Q: What does HISS+SOC give for AlIn2GaPSb3 (Pm)?
A: The energy of mixing from In3GaPSb3 and Al3GaPSb3 in the Amm2 structure is 16.80 meV/atom.

Q: What does DFT (r2SCAN) give for Mg2Cd2HgTe5 (R3m)?
A: The volume is 34.7 Å³ per atom.

Task: estimate the vdW-DF-cx result for Ca3Mg2Cu2As4 (P-3m1) (remark: doubtful: it includes the strain energy of another functional's geometry).
Answer: formation energy -0.89 eV per atom

Task: estimate the SCAN result for CsCaSbBr6 (P312) (remark: doubtful: it includes the strain energy of another functional's geometry).
Answer: formation energy -1.66 eV per atom

Task: estimate the DFT (PBEsol) result for Ga3AlN2P2 (P3m1) (-0.75% uniaxial strain along [11-20]).
Answer: mean transverse strain 0.221 %

Task: estimate the PET-OMat-S (machine-learned potential) result for CuSbS (Pmn21).
Answer: lowest optical phonon at the zone centre (negative if imaginary) 68.20 cm⁻¹

Q: What does DFT-LDA give for Y2SiTe (I41/amd)?
A: The volume is 25.4 Å³ per atom.

Task: estimate the DFT (PBEsol) result for Mg6TeS4Se (Cm).
Answer: volume 24.6 Å³ per atom

Q: What does DFT (PBEsol) give for Ca2PtP (Amm2)?
A: The formation energy is -0.99 eV per atom.

Q: What does PET-MAD-S 1.6 (machine-learned potential) give for Zn3Se2Te (Imm2)?
A: The lowest optical phonon at the zone centre (negative if imaginary) is 64.09 cm⁻¹.

Q: What does DFT (PBEsol) give for Cu3AlS4 (I-42m)?
A: The bulk modulus is 93 GPa.

Task: estimate the DFT-LDA result for PdPtGeSi (Pmc21) (remark: doubtful: it includes the strain energy of another functional's geometry).
Answer: formation energy -0.57 eV per atom

Q: What does DFT (PBEsol) give for Hf3ZrB2S2 (P3m1)?
A: The formation energy is -1.27 eV per atom.

Task: estimate the r²SCAN+rVV10 result for boron monoselenide (BSe) (P63/mmc).
Answer: formation energy 1.05 eV per atom

Q: What does AM05 give for LiZrPtIn (F-43m)?
A: The bulk modulus is 134 GPa.

Task: estimate the hybrid DFT (HSE06) result for MnFe2Al3 (P4/mmm) (at 8 GPa).
Answer: calculated band gap 0.00 eV